DFT results

PBEsol gives the lithium copper chloride LiCu3Cl4 (#121) an optical absorption threshold at 10 per micron of 3.510 eV, a 589 nm reflectivity of 13.94 %, an index of refraction at 589 nm of 2.179, a 589 nm extinction coefficient of 0.147, an index of refraction at 193 nm of 2.089 and a 193 nm extinction coefficient of 0.846.